When the (11-20) surface of Ba2SrCa (R3m) (6.2 Å film) is calculated with r2SCAN+SOC (remark: doubtful: the cells may differ in a second way, such as a distortion that only some of them made, so their differences needn't come from the stated change), the electronic density of states near the Fermi level (within about 0.2 eV) is 1.804 states/eV per atom.
When the (001) face of ZnNi5Pt6 (Immm) (5.7 Å slab) is calculated with DFT (PBEsol), the electronic density of states near the Fermi level (within about 0.2 eV) is 1.598 states/eV per atom and the spin polarisation near the Fermi level is -36.06 %.
When the (100) face of SnNi2Hf2 (P42/mnm) (14.0 Å slab) is calculated with hybrid DFT (HSE06), the electronic density of states near the Fermi level (within about 0.2 eV) is 0.438 states/eV per atom.
We ran HSEsol on the (100) face of ordered Ta0.75Nb0.25P (Imm2) (8.2 Å slab) and found that its electronic density of states near the Fermi level (within about 0.2 eV) is 0.206 states/eV per atom.
We ran hybrid DFT (HSE06) on a (101) film of Sc3CuAl2 (about 12 Å thick ({310} on the underlying cubic axes), with Mg for the outermost Al) and found that its electronic density of states near the Fermi level (within about 0.2 eV) is 0.572 states/eV per atom.
We ran DFT (PBEsol) on the (110) face of VO2 (Cmcm) (4.7 Å slab) and found that its electronic density of states near the Fermi level (within about 0.2 eV) is 0.497 states/eV per atom, its spin polarisation near the Fermi level is 96.72 % and its largest on-site spin moment is 1.293 μB.
We ran hybrid DFT (HSE06) on the (101) surface of Ba4Sr4Ca5 (I4/m) (5.5 Å film) and found that its electronic density of states near the Fermi level (within about 0.2 eV) is 1.221 states/eV per atom.
When the (11-20) face of ordered Hf0.25Zr0.25Ti0.5N (R-3m) (6.2 Å slab) is calculated with hybrid DFT (HSE06), the electronic density of states near the Fermi level (within about 0.2 eV) is 0.408 states/eV per atom.
We ran v2-sregTM on the (010) face of ordered ScPtGa1.5Al0.5 (Cm) (10.5 Å slab) and found that its electronic density of states near the Fermi level (within about 0.2 eV) is 0.501 states/eV per atom.
When the (010) face of NiFeB2 (P21/m) (9.0 Å slab) is calculated with DFT (PBEsol), the electronic density of states near the Fermi level (within about 0.2 eV) is 0.536 states/eV per atom, the spin polarisation near the Fermi level is -11.04 % and the largest on-site spin moment is 1.234 μB.
When Cu4BaP2 (R-3m) is calculated with DFT (LDA), the electronic density of states near the Fermi level (within about 0.2 eV) is 0.281 states/eV per atom.
We ran optB86b-vdW on the (100) surface of Ca2Pd2Bi (P4/mbm) (11.6 Å film) (remark: doubtful) and found that its electronic density of states near the Fermi level (within about 0.2 eV) is 0.437 states/eV per atom.
When the (10-10) face of Ga3Pt2Sc3 (P-62m) (18.3 Å slab) is calculated with mTASK, the electronic density of states near the Fermi level (within about 0.2 eV) is 0.463 states/eV per atom.
We ran DFT (r2SCAN) on the (11-20) surface of Hf2ZrN2 (R3m) (8.0 Å film) and found that its electronic density of states near the Fermi level (within about 0.2 eV) is 0.598 states/eV per atom.
When the (010) face of Al6Co5Fe (Cmmm) (6.0 Å slab) is calculated with DFT (r2SCAN), the electronic density of states near the Fermi level (within about 0.2 eV) is 0.535 states/eV per atom, the spin polarisation near the Fermi level is -17.53 % and the largest on-site spin moment is 2.399 μB.
We ran hybrid DFT (HSE06) on the (110) face of GaPtCoMn (F-43m) (4.2 Å slab) and found that its electronic density of states near the Fermi level (within about 0.2 eV) is 0.331 states/eV per atom, its spin polarisation near the Fermi level is -25.84 % and its largest on-site spin moment is 4.262 μB.